Calculated properties

| compound | system | functional | remark | result |
|---|---|---|---|---|
| aqueous cleavage of the Si-N bond of Si(OSi(OH)3)(OH)2-NHSiH3 (a cluster model of nitride with silica on it) by OH⁻ with N(CH3)4⁺ | associative mechanism, 3 additional explicit waters, preformed etchant complex at 1 mol/L | r2SCAN-D4/SMD//B3LYP-D4 | this method missed its lab check; in ωB97M-V/SMD it lies below a neighboring minimum, so is no barrier from that side | G_rel of the 3rd TS (Si-N bond-breaking step, T = 25 °C, zero at isolated reactants) -7.5 kJ/mol |
| oxidation of the Ge–Si bond in SiGe (modeled as the cluster Ge(SiH3)(OH)2-SiH3) by H2O2 together with H3O⁺ in water | 3 extra explicit H2O, preassociated etchant at 1 mol/L, multistep oxidation | LC-ωPBE-D3(BJ)/SMD//B3LYP-D4 | this method missed its lab check | Gibbs energy of the third transition state relative to the separated reactants (2 Ge-O bonds form, O-O breaks and 2 H transfers, 25 °C) 97.4 kJ/mol |
| oxidative attack of HO2⁻ on the Si–Si bond of the SiF3–SiH3 cluster model of Si in water | 1 M etchant, +3 explicit H2O, multi-step oxidation | LC-ωPBE-D3(BJ)/SMD//B3LYP-D4 | this method missed its lab check; in ωB97M-V/SMD it lies below a neighboring minimum, so is no barrier from that side | G_rel of the 3rd TS (Si-O bond-breaking step, T = 25 °C, zero at isolated reactants) -28.7 kJ/mol |
| HF-induced splitting of Ga(OH)2(H2O)-AsH2 (GaAs model cluster) at its Ga–As bond under aqueous conditions | 1 further explicit water, [etchant] = 1 M, path with the metal binding the incoming group first | DLPNO-CCSD(T)/CBS//B3LYP-D4 plus ωB97M-V/SMD solvation | this method missed its lab check; in ωB97M-V/SMD it lies below a neighboring minimum, so is no barrier from that side; includes the metal's uptake of water; the metal may hold too few waters | G_rel of the 3rd TS (Ga-As bond-breaking step, T = 25 °C, zero at isolated reactants) 2.2 kJ/mol |
| the aqueous cleavage of the Si-Ge bond of Si(GeH3)(SiH3)(OH)-GeH3 (a cluster model of SiGe) by HF2⁻ | 3 further explicit waters, etchant at 1 mol/L, associative path | PBE0-D3(BJ)/SMD//B3LYP-D4 | this method missed its lab check; in ωB97M-V/SMD it lies below a neighboring minimum, so is no barrier from that side | relative Gibbs energy of the third transition state (hydrogen transfer, 25 °C, separated reactants = 0) 44.5 kJ/mol |
| the aqueous cleavage of the Si-Si bond of SiH2(NH2)-SiH3 (a cluster model of silicon-rich nitride) by water | 3 further explicit waters, in pure water, associative path | ωB97M-V/C-PCM//B3LYP-D4 | this method missed its lab check; in ωB97M-V/SMD it lies below a neighboring minimum, so is no barrier from that side | relative Gibbs energy of the third transition state (hydrogen transfer, 25 °C, separated reactants = 0) 54.1 kJ/mol |
| aqueous cleavage of the Si-Si bond of Si(OH)-Si at a corner of a ten-atom cage cut from silicon and capped with H, as on a (111) face (a cluster model of silicon) by water (helped by H3PO4) | 3 additional explicit H₂O, etchant at 1 mol L⁻¹, associative reaction path | LC-ωPBE-D3(BJ)/SMD//B3LYP-D4 | this method missed its lab check; in ωB97M-V/SMD it lies below a neighboring minimum, so is no barrier from that side | ΔG‡ of TS3 (step with 2 H transfers) with respect to the separated reactants at 25 °C 111.1 kJ/mol |
| the aqueous cleavage of the Si-N bond of SiF3-NHSiH3 (a cluster model of silicon nitride) by OH⁻ | 2 further explicit waters, etchant at 1 mol/L, associative path | LC-ωPBE-D3(BJ)/SMD//B3LYP-D4 | this method missed its lab check; in ωB97M-V/SMD it lies below a neighboring minimum, so is no barrier from that side | Gibbs energy of the third activated complex (breaking of the Si-N bond and transfer of H) minus that of the separated reactants at 25 °C -30.2 kJ/mol |
| aqueous reaction Si(NHSiH3)2(NH2)-NHSiH3 + HF + HCl (Si–N cleavage, silicon nitride cluster model) | associative mechanism, 3 additional explicit waters, preformed etchant complex at 1 mol/L | ωB97M-V/SMD//B3LYP-D4 | this method missed its lab check | G_rel of the 3rd TS (Si-N bond-breaking step, T = 25 °C, zero at isolated reactants) -59.7 kJ/mol; ΔG(separated reactants → product complex) at 25 °C -116.2 kJ/mol |
| water attack on the SiN_x model cluster SiF3-NHSiH3 in the aqueous phase with rupture of the Si–N bond | with 1 more explicit water, in pure H2O, adduct-forming associative path | DLPNO-CCSD(T)/CBS//B3LYP-D4 plus ωB97M-V/SMD solvation | this method missed its lab check; no saddle was found, so a constrained structure stands in for it | G_rel of the 3rd TS (Si-N bond-breaking step, T = 25 °C, zero at isolated reactants) -3.0 kJ/mol |
| the aqueous cleavage of the Si-N bond of Si(NHSiH3)(NH2)2-NH2 (a cluster model of silicon nitride) by two HF | 3 further explicit waters, etchant at 1 mol/L, its parts already together, associative path | ωB97M-V/C-PCM//B3LYP-D4 | this method missed its lab check | ΔG‡ of TS3 for Si–O formation with H transfer at 25 °C, measured from the separated reactants -24.7 kJ/mol; relative Gibbs energy of intermediate 4 (adduct, 25 °C, separated reactants taken as zero) -57.5 kJ/mol; ΔG of the fifth intermediate (adduct) vs. separated reactants at 25 °C -46.5 kJ/mol; free energy of the H-transfer transition state TS4 relative to the isolated reactants at 25 °C -46.7 kJ/mol; relative free energy ΔG of the adduct intermediate Int6 at 25 °C with the separated reactants taken as zero -103.1 kJ/mol; ΔG of TS5 (Si–N cleavage) vs. separated reactants at 25 °C -72.5 kJ/mol |
| the aqueous cleavage of the Al-P bond of Al(OH)2(H2O)-PH2 (a cluster model of AlP) by HF | 3 further explicit waters, etchant at 1 mol/L, a path on which the metal first binds the new group | LC-ωPBE-D3(BJ)/SMD//B3LYP-D4 | this method missed its lab check; no saddle was found, so a constrained structure stands in for it; includes the metal's uptake of water; the metal may hold too few waters | G_rel of the 3rd TS (Al-P bond-breaking step, T = 25 °C, zero at isolated reactants) -96.0 kJ/mol |
| aqueous-phase hydrolysis of the Si-C linkage by H3O⁺ in the Si(OH)3-CH3 cluster representing a low-κ organosilicate dielectric | 1 further explicit water, etchant at 1 mol/L, dissociative path | PBE0-D3(BJ)/SMD//B3LYP-D4 | this method missed its lab check; no saddle was found, so a constrained structure stands in for it; with so few waters the separated reactants lie too high, so the etchant seems too reactive | ΔG‡ of TS3 for Si–O formation with H transfer at 25 °C, measured from the separated reactants 154.0 kJ/mol |
| reaction Ge(OH)2F-GeH3 + H2O (Ge-Ge cleavage, aqueous, Ge cluster model) | +3 explicit H2O, pure H2O, associative | PBE0-D3(BJ)/SMD//B3LYP-D4 | this method missed its lab check; in ωB97M-V/SMD it lies below a neighboring minimum, so is no barrier from that side | relative Gibbs energy of the third transition state (hydrogen transfer, 25 °C, separated reactants = 0) 148.2 kJ/mol |
| Si-O bond breaking by H2O, with assistance from H3PO4, in the water-solvated SiF3-OSi(OH)F2 cluster model of SiO2 | 3 additional explicit H₂O, etchant at 1 mol L⁻¹, associative reaction path | LC-ωPBE-D3(BJ)/SMD//B3LYP-D4 | this method missed its lab check; in ωB97M-V/SMD it lies below a neighboring minimum, so is no barrier from that side | relative Gibbs energy of the third transition state (hydrogen transfer, 25 °C, separated reactants = 0) 26.8 kJ/mol |
| Si-N bond breaking by H2O, with assistance from NH3, in the water-solvated Si(CH2SiH3)(OH)2-NHSiH3 cluster model of SiCN | 3 additional explicit H₂O, etchant at 1 mol L⁻¹, associative reaction path | PBE0-D3(BJ)/SMD//B3LYP-D4 | this method missed its lab check; in ωB97M-V/SMD it lies below a neighboring minimum, so is no barrier from that side | G_rel of the 3rd TS (Si-N bond-breaking step, T = 25 °C, zero at isolated reactants) 37.5 kJ/mol |
| aqueous cleavage of the Si-P bond in SiF3-PH2 (cluster model of phosphorus-doped silicon) by OH⁻ | 3 additional explicit H₂O, etchant at 1 mol L⁻¹, associative reaction path | r2SCAN-D4/SMD//B3LYP-D4 | this method missed its lab check; in ωB97M-V/SMD it lies below a neighboring minimum, so is no barrier from that side | relative Gibbs energy of the third transition state (hydrogen transfer, 25 °C, separated reactants = 0) -47.3 kJ/mol |
| aqueous cleavage of the Ge-O bond of Ge(GeH3)3-OH (a cluster model of germanium) by HF2⁻ | 3 additional explicit H₂O, etchant at 1 mol L⁻¹, associative reaction path | LC-ωPBE-D3(BJ)/SMD//B3LYP-D4 | this method missed its lab check; no saddle was found, so a constrained structure stands in for it | G_rel of the 3rd TS (Ge-O bond-breaking step, T = 25 °C, zero at isolated reactants) 31.3 kJ/mol |